Simulation summary

compound; space group; case; theory; remark; result
non-crystalline In2O3; -; without defects; r2SCAN ΔSCF; "such values missed their lab check; a learned potential made the glass"; "change in the mean binding-energy difference O 1s less In 3d (relative to crystalline In2O3, mean over 4 quenched samples) -0.11 eV; change in the mean binding-energy difference O 1s less In 3d (relative to crystalline In2O3, lowest of 4 quenched samples) -0.14 eV; change in the mean binding-energy difference O 1s less In 3d (relative to crystalline In2O3, highest of 4 quenched samples) -0.07 eV; 1 × standard deviation of the change in the average binding-energy difference, O 1s minus In 3d, over 4 melt-quenched models 0.03 eV"
Ga1 N1; #186; Cr on Ga's site at the threading screw (c-type) dislocation, pure screw, b = [0001] along its own line, minimum-energy core found, single defect in a cell 10.4 Å long along the line; DFT (r2SCAN); "this method missed its lab check in Si; an electronic state is unsure"; "binding energy to the dislocation in charge state +1 (positive = attractive) 1.08 eV; binding energy to the dislocation in charge state 0 (positive = attractive) 1.39 eV"
neutral Ni atom interacting with a neutral Te atom in vacuum; -; most stable electronic state found, plus sign indicates excess positive charge on the Te side; scalar-relativistic r2SCAN; -; "dipole moment at a separation of 1.3 Å -0.24 D; dipole moment at a separation of 1.4 Å -0.87 D; dipole moment at a separation of 1.5 Å -1.29 D; dipole moment at a separation of 1.6 Å -1.59 D; dipole moment at a separation of 1.8 Å -2.10 D; dipole moment at a separation of 2 Å -2.60 D"
C-doped InAs (F-43m, 2.8×10²⁰ cm⁻³, 1.56% of As sites substituted); -; periodic impurity array (q = 0), undoped r2SCAN+rVV10 latt. params., w/o SOC; DFT (r2SCAN); not checked against measurements; "v_doped/v_undoped (band velocity at the Fermi surface, supercell folding corrected) 0.98; unfolded spectral weight at the Fermi wave vector kF 99 %; C-derived fraction of the band at the Fermi level EF 1.1 %; projected weight of the undoped band on the atom to be replaced, at the Fermi surface 1.2 %"